Calculated properties

- CuZnAuF6 (#15): r2SCAN hydrostatic pressure coefficient of the energy gap 9.3 meV/GPa, computed slope of Eg versus the natural logarithm of volume -0.52 eV, computed hydrostatic deformation potential of the lowest direct gap (dE/d ln V) -0.52 eV, volume scaling exponent of the magnetic moment -0.04, bulk modulus B 55.7 GPa
- Li3FeCuH6 (#166): r2SCAN density-of-states mass of conduction electrons 1.8 m₀, effective conduction band density of states (300 K) 5.9e+19 cm⁻³, energy difference between the first and second conduction bands 0.00 eV, hole effective mass mh* 6.3 m₀, hole density-of-states effective mass 22 m₀, 300 K effective density of valence-band states NV 2.5e+21 cm⁻³